Calculated properties

r²SCAN+rVV10 gives trigonal RbLiNb2Se4 (P-3m1, No. 164) a net magnetic moment μ of 0.00 μB/atom.

PBE0 predicts that orthorhombic RbLuZnF6 (Pnma, No. 62) has a net magnetic moment μ of 0.00 μB/atom.

r²SCAN predicts that rhombohedral Ba2BiHgO6 (R-3, No. 148) has a net magnetic moment μ of 0.00 μB/atom.

HSE06 predicts that triclinic K2I4O11 (P1, No. 1) has a net magnetic moment μ of 0.00 μB/atom.

r²SCAN+rVV10 gives monoclinic MgAl10N2O19 (C2/m, No. 12) a net magnetic moment μ of 0.00 μB/atom.

r²SCAN+rVV10 predicts that orthorhombic Cs2MgHg2Te4 (I222, No. 23) has a net magnetic moment μ of 0.00 μB/atom.

r²SCAN+U gives monoclinic GaVO4 (C2/m, No. 12) a net magnetic moment μ of 0.00 μB/atom.

r²SCAN gives cubic Pb2LaAl3O8 (Pn-3m, No. 224) a net magnetic moment μ of 0.00 μB/atom.

r²SCAN gives trigonal MgBe2Ti4N6 (P3m1, No. 156) a net magnetic moment μ of 0.00 μB/atom.

r²SCAN+rVV10 gives hexagonal CuGa (P-6m2, No. 187) a net magnetic moment μ of 0.00 μB/atom.

r²SCAN+rVV10 predicts that NH4In4IBr4 (P21/m) has a net magnetic moment μ of 0.00 μB/atom.

r²SCAN gives orthorhombic Ba2LaAuO4(O2) (Pmc2_1, No. 26) a net magnetic moment μ of 0.00 μB/atom.

r²SCAN gives MgNi3O7 (P63) a net magnetic moment μ of 0.00 μB/atom.

r²SCAN+rVV10 predicts that monoclinic MgIrAs (C2/m, No. 12) has a net magnetic moment μ of 0.00 μB/atom.

r²SCAN gives monoclinic HfIr2B2 (Cc, No. 9) a net magnetic moment μ of 0.00 μB/atom.

r²SCAN+rVV10 gives TiO2-II (Pbcn) a net magnetic moment μ of 0.00 μB/atom.